Calculated properties

[PBE+D3(BJ)] ReSTe (R3m), sheet, 1 layer (remark: doubtful): electron work function = 4.62 eV
[WC] Cs2Cd2I5Br (I4/mmm): calculated energy gap = 0.00 eV
[r²SCAN] CuF4Zn (I4/mcm): magnetic moment = 0.17 μ_B/atom
[GGA-PBEsol] NZr2 (P42/mnm), (001) facet, 8.2 Å thick film: surface energy γ = 2.46 J m-2
[LAK] AlGa3S3Se (P3m1): calculated energy gap = 2.01 eV
[LDA] NbSiP (P4/nmm): DOS within ~0.4 eV of E_F = 0.226 states/eV per atom
[GGA-PBEsol] NbSe4W (P-6m2), Sc-on-W substitution, on 1 of 4 sublattice sites (remark: doubtful): DOS within ~0.4 eV of E_F = 0.640 states/eV per atom
[GFN1-xTB (tight binding)] GeSi (P1), neutral Ge-on-Si antisite defect (site 1 of 5), 30 atoms per supercell: calculated largest E_g near the Fermi energy = 0.354 eV, calculated occupied-unoccupied gap = 0.354 eV [experiment: Si0.5Ge0.5 (alloy, amorphous): optical gap = 1.43 eV (film, hydrogenated a-Si,Ge:H, about 50 at.% Ge, magnetron sputtered, Tauc plot)]
[HSE03] In2O9Sc4 (Cm) (remark: doubtful: it includes the strain energy of another functional's geometry): In2O3–Sc2O3 mixing energy (C2/m endmembers as reference) = 20.14 meV/atom
[WC] Ga5PAs4 (Cm), neutral Ga vacancy (site 2 of 5), 30-atom cell, from the pure elements (remark: doubtful): formation enthalpy = 3.00 eV
[LDA] HfN4TiZr2 (Pmm2), Bi-on-Zr substitution (site 2 of 2), 12.5% Bi doping: DOS within ~0.4 eV of E_F = 0.349 states/eV per atom
[LDA] AuPdSn8 (C222), (010) facet, 5.8 Å thick film: DOS within ~0.2 eV of E_F = 0.188 states/eV per atom